First-principles data

We ran RPBE//rev-vdW-DF2 on CCHCHCHCHC* → CCHCHCCHC* + H* on the Si-terminated C54-TiSi2(111) surface (remark: the surface itself rearranges; the barrier may be far too high, as the path may not begin at the reactant's lowest pose) and found that its reaction barrier measured from the adsorbed reactant is 1.53 eV. We ran rev-vdW-DF2 on the reaction (CH3)2NNH2* → CH3N(CH3)NH* + H* on Hf/N-terminated HfN(100) (remark: this method missed its lab check; the program warned about an electronic state; the barrier may be too low, as DFT didn't follow the whole path) and found that its reaction barrier measured from the adsorbed reactant is 0.62 eV and its transition-state energy referenced to the vapour-phase reactant is -0.81 eV. When the reaction CH3CH2CH* → CH3CH2C* + H* on Co/Si-terminated CoSi(100) is calculated with r²SCAN+rVV10//rev-vdW-DF2 (remark: the same calculation in rev-vdW-DF2 missed its lab check; the slab's lower magnetic state isn't used), the reaction barrier measured from the adsorbed reactant is 0.73 eV. We ran RPBE//rev-vdW-DF2 on the surface reaction CH2C(C)OH_ads → CHC(C)OH_ads + H_ads on single-crystal Cu(111) and found that its reaction barrier measured from the adsorbed reactant is 1.75 eV. When the reaction Al(hfac)(CH3)* → Al(CH3)* + hfac* on Rh(111) (hfac: hexafluoroacetylacetonate) is calculated with RPBE//rev-vdW-DF2, the reaction barrier measured from the adsorbed reactant is 1.18 eV. We ran optB88-vdW//rev-vdW-DF2 on CH3CHC(O)CHCCHCHC(a) → CH3CHC(O)CHC(a) + CHCHC(a) on the ruthenium (0001) surface (remark: the same calculation in rev-vdW-DF2 missed its lab check) and found that its reaction barrier measured from the adsorbed reactant is 1.09 eV. We ran rev-vdW-DF2 on the reaction MoO2I2* → MoOI2* + O* on Mo(321) (remark: this method missed its lab check; it probably has a faster way to split; further bonds break past the saddle) and found that its reaction barrier measured from the adsorbed reactant is 0.19 eV and its transition-state energy referenced to the vapour-phase reactant is -6.87 eV. We ran RPBE//rev-vdW-DF2 on the surface reaction Mo(OH)N(ads) → MoON(ads) + H(ads) on the Mo/N-terminated (001) plane of β-Mo2N and found that its reaction barrier measured from the adsorbed reactant is 1.41 eV. We ran r²SCAN+rVV10//rev-vdW-DF2 on the reaction CCCHCCF* → CCCHCC* + F* on Al-terminated θ-CuAl2(001) (remark: the same calculation in rev-vdW-DF2 missed its lab check) and found that its reaction barrier measured from the adsorbed reactant is 0.50 eV. We ran r²SCAN+rVV10//rev-vdW-DF2 on the splitting of Al(CH3)F2* into AlF2* and CH3* on the RuAl(100) surface with aluminum as the outermost layer (remark: the same calculation in rev-vdW-DF2 missed its lab check) and found that its reaction barrier measured from the adsorbed reactant is 1.79 eV and its transition-state energy referenced to the vapour-phase reactant is -0.94 eV. We ran rev-vdW-DF2 on the reaction Ti(CH3)2(Cp)* → Ti(CH3)(Cp)* + CH3* on Al-terminated Al3Ti(110) (remark: this method missed its lab check) and found that its reaction barrier measured from the adsorbed reactant is 0.09 eV. We ran RPBE//rev-vdW-DF2 on the reaction Ti(CH3CH(CH3)O)(NH)* → Ti(CH3CH(CH3)OH)N* on N/Ti-terminated TiN(100) and found that its reaction barrier measured from the adsorbed reactant is 2.06 eV. We ran r²SCAN+rVV10//rev-vdW-DF2 on the reaction C2H5* → CH3CH* + H* on Sc/Si-terminated ScSi(010) (axes c < a < b) (remark: the same calculation in rev-vdW-DF2 missed its lab check) and found that its reaction barrier measured from the adsorbed reactant is 1.79 eV. We ran RPBE//rev-vdW-DF2 on SiCl2I(ads) → SiCl2(ads) + I(ads) on NiSi(111) with mixed Ni/Si termination and found that its reaction barrier measured from the adsorbed reactant is 0.14 eV. When the reaction Ni(dmap)2* → Ni(dmap)* + dmap* on Ni-terminated δ-Ni2Si(100) (axes b < a < c) (dmap: 1-dimethylamino-2-propoxide) is calculated with rev-vdW-DF2 (remark: this method missed its lab check; DFT didn't follow the whole path), the reaction barrier measured from the adsorbed reactant is 0.43 eV and the transition-state energy referenced to the vapour-phase reactant is -2.22 eV. When the reaction Al(Me-amd)* → Al* + Me-amd* on Al/Ni-terminated NiAl(110) (Me-amd: N,N'-dimethylacetamidinate) is calculated with RPBE//rev-vdW-DF2 (remark: the saddle has no imaginary mode on a rigid slab; DFT didn't follow the whole path), the reaction barrier measured from the adsorbed reactant is 2.05 eV.